DFT results

| Compound | Space group | System | Functional | Remark | Result |
|---|---|---|---|---|---|
| 4H-SiC | P63mc | O on C's site next to a vacancy of C, 4H polytype, charge +1, spin 1/2, on the hexagonal site of C and the quasi-cubic site of C, about Cs symmetry, nucleus: C with 4 Si at 1.87 to 2.03 Å, 3.42 Å from the atom with the most spin, mean of 2 alike | r2SCAN on HSE06 geometries | in a test radical the isotropic part was over 25% off the all-electron value | isotropic HFCC for ¹³C 39.0 MHz; dipolar ¹³C hyperfine coupling constant T (A∥ = a$_{iso}$ + 2T) 5.23 MHz |
| carbon | Fd$\bar{3}$m | substitutional arsenic ($\mathrm{As_{C}}$), charge 0, spin 1/2, about C3v symmetry, nucleus: C with 4 C at 1.54 Å, 6.13 Å from the atom with the most spin | DD-PBE0 on HSE06 geometries | the cell is far too small for this state | isotropic HFCC for ¹³C 24.5 MHz; dipolar ¹³C hyperfine coupling constant T (A∥ = a$_{iso}$ + 2T) 0.02 MHz; site spin magnetisation (Voronoi-cell integration) 0.004 electrons |
| α-quartz SiO2 | P3221 | C on O's site next to Ga on Si's site, charge -1, spin 1, about C1 symmetry, nucleus: C with 1 Si at 1.77 Å and 1 Ga at 1.89 Å, part of the defect and with the most spin | HSE06 | - | isotropic HFCC for ¹³C 103 MHz; dipolar ¹³C hyperfine coupling constant T (A∥ = a$_{iso}$ + 2T) -36.3 MHz; site spin magnetisation (Voronoi-cell integration) 1.702 electrons; s-orbital spin population in the atom's PAW sphere 0.057 electrons; p contribution to the site's PAW-sphere spin magnetisation 0.792 electrons |
| diamond cubic Si | Fd-3m | Sn on Si's site next to interstitial C, charge +1, spin 1/2, about Cs symmetry, nucleus: C with 3 Si at 1.78 to 1.83 Å, part of the defect and with the most spin | HSE06 | sensitive to the k-mesh; rough, as it's sensitive to the k-mesh | isotropic HFCC for ¹³C 56.3 MHz; dipolar ¹³C hyperfine coupling constant T (A∥ = a$_{iso}$ + 2T) 49.2 MHz |